DFT results

Compound  Symmetry  Case  Functional  Remark  sum of F atomic spin populations [electrons]  sum of Hf atomic spin populations [electrons]  sum of La atomic spin populations [electrons]  sum of O atomic spin populations [electrons]
HfO2  Pca21  F on O's site next to La on Hf's site, charge -1, spin 1/2, on the O site with 3 Hf at a mean 2.10 Å, about C1 symmetry  r2SCAN on HSE06 geometries  this charge is never the stable one; the electron may be partly the host's own  0.01  0.63  0.00  0.36